Computed values

amorphous multicomponent oxide with In, Ga and Zn cations in a mole ratio of 1:1:2, O atom (bonded to 2 In and 2 Zn; 3.76 Å from the defect) at interstitial H (charge +1; as a hydroxyl; nearest metals Ga at 2.4 Å, Zn at 2.5 Å, Zn at 2.6 Å, Zn at 2.8 Å and Ga at 2.9 Å) by r2SCAN (remark: such values missed their lab check; a learned potential made the glass) -> nuclear quadrupole coupling constant C_Q of ¹⁷O -1.91 MHz, electric field gradient asymmetry parameter 0.81
an isolated pair of neutral N and Ag atoms, lowest electronic state found, classical scattering by the repulsive part of the potential, by centre-of-mass energy by scalar-relativistic r2SCAN (remark: not checked against measurements) -> MTCS at 100 eV 2.60 Å², MTCS at 300 eV 1.55 Å², MTCS at 1000 eV 0.784 Å², MTCS at 3000 eV 0.351 Å²
corundum (aluminum(III) oxide), Se substituting for O, total magnetic moment 0 μB for q = +2 and 1 μB for q = +1 by HISS (remark: one charge is never the lowest (negative U)) -> configuration-coordinate difference ΔQ between the q = +2 and q = +1 equilibrium geometries 7.75 amu^½ Å, largest shift in atomic position between the relaxed +2 and +1 charge states 0.80 Å
reaction PFCl⁺(g) → PCl(g) + F⁺(g) by ωB97M-V//ωB97X-D3(BJ) (remark: not checked against measurements) -> 0 K dissociation energy 13.77 eV
β-trisilicon tetranitride, interstitial Al atom, ground-state configuration along the migration path by HSE06 (remark: not checked against measurements) -> P_min (q = +3, EF at VBM), lowest principal value of the elastic dipole tensor Pij (P > 0 for expansion) 0.7 eV, elastic dipole tensor, middle principal component, q = +3, EF at VBM, positive if the defect expands the lattice 0.7 eV, largest eigenvalue of the defect force-dipole tensor at charge +3, with the Fermi level at the valence band edge (positive when the defect expands the lattice) 3.2 eV
clean Si(111)-2×2 with adatoms, band of the antisymmetric B-H stretch of BH3 bonded to Si (2 modes per cell) at the reacting site after the step B2H6(g) → BH3* + BH3(g) (at an adatom and the nearest rest atom (bare Si and bare Si)), 1.5 nm² per periodic cell by PBEsol (remark: not checked against measurements; the product may have lower forms) -> IIR per cell (E ⊥ surface) 0.0 km/mol
3C-carborundum, P substituting for Si, 3C polytype, charge +1, Td symmetry, atom: the defect's P, with 4 C as neighbours by r2SCAN -> Einstein frequency along the stiffest axis (all other atoms fixed) 516 cm⁻¹, middle principal Einstein frequency of the atom with the rest of the lattice held fixed 515 cm⁻¹, single-atom vibrational frequency in the softest direction with all other atoms frozen 514 cm⁻¹
InGaZnO4 (amorphous, clean surface), etch step CF4(g) → CF3 (on 1 O) + F (on 1 Ga and 1 Zn) (CF4 breaking its C-F bond), A_cell = 1.16 nm² by r2SCAN+rVV10 (remark: not checked against measurements; one patch of a glass that a learned potential made) -> energy barrier from the adsorbed reactants to the transition state 2.14 eV, ETS (relative to separated reactants) 1.70 eV, ΔE‡_rev 3.43 eV, overall energy barrier (largest rise from any state to a later one) 2.14 eV
monoclinic hafnium(IV) oxide (P21/c), F substituting for O neighboring Al substituting for Hf, charge +1, spin 1/2, on the O site with 3 Hf at a mean 2.08 Å, about C1 symmetry, nucleus: O with 3 Hf at 2.12 to 2.21 Å and 1 O at 2.40 Å, with the most spin by HSE06 (remark: a lower, rearranged state exists) -> ¹⁷O isotropic hyperfine coupling constant -54.6 MHz, b(¹⁷O) in A∥ = a + 2b -112 MHz, electric quadrupole interaction constant eQV_zz/h of O-17 -11.8 MHz, asymmetry parameter η 0.00, spin-up minus spin-down electron count in the atom's Voronoi cell 0.716 electrons, net s-electron spin within the atom's projector augmented-wave sphere 0.012 electrons
*CH2ICHO → *CH2ICO + *H over Ru(0001) by optB88-vdW//rev-vdW-DF2 (remark: the same calculation in rev-vdW-DF2 missed its lab check; a reactant or product has no intact minimum; further bonds break past the saddle) -> energy barrier for the surface reaction from the adsorbed initial state 0.19 eV, saddle-point energy with respect to the gaseous reactant -1.86 eV
the aqueous reaction Si(OH)3(C≡CH) + HF → C2H2 + SiF(OH)3, undissociated molecules at 1 mol/L in pure water, no explicit solvent by ωB97M-V/C-PCM//B3LYP-D4 (remark: checked against only a few measurements) -> ΔrG(25 °C) -104.7 kJ mol⁻¹
reaction RhCp(CO)2* → RhCp(CO)* + CO* on Rh(111) precovered with 5.1 O per nm², slab cell with a surface area of 1.57 nm² by optB88-vdW//rev-vdW-DF2 (remark: the same calculation in rev-vdW-DF2 missed its lab check on clean surfaces' barriers; the saddle has no imaginary mode on a rigid slab) -> energy barrier for the surface reaction from the adsorbed initial state 0.06 eV, saddle-point energy with respect to the gaseous reactant -2.71 eV, transition-state energy relative to that on the clean surface, both referenced to the gas phase 0.41 eV